First-principles data

Task: estimate the hybrid DFT (HSE06) result for K₃BP₂(110) surface (C2/c) (12.3-Å-thick slab).
Answer: E_vac − E_CBM 1.2 eV

Q: What does r²SCAN+SOC give for the (11-20) surface of CdSnAsSb (R3m) (8.9 Å film)?
A: The E_vac − E_CBM is 4.4 eV.

Q: What does r²SCAN+rVV10 give for InAlPSb(11-20) surface (R3m) (10.5-Å-thick slab)?
A: The E_vac − E_CBM is 4.2 eV.

Q: What does rev-vdW-DF2 give for an atomically thin sheet of PtS₂ (Pbca) (2L)?
A: The E_vac − E_CBM is 4.1 eV.

Task: estimate the N12-SX result for an atomically thin sheet of SnGeBi₄Te₈.
Answer: E_vac − E_CBM 4.0 eV

Q: What does hybrid DFT (HSE06) give for In₄GaAsSb₄(100) surface (I-4m2) (6.7-Å-thick slab)?
A: The E_vac − E_CBM is 4.3 eV.

Task: estimate the revTPSS result for the (100) surface of Sc2Se3 (P21/m) (13.0 Å film).
Answer: E_vac − E_CBM 5.5 eV

Task: estimate the hybrid DFT (HSE06) result for sulfur substituting for selenium (site 2 of 3) in a sheet of Hf₂PtSe₃Te₃ (1/9 substitution).
Answer: E_vac − E_CBM 4.3 eV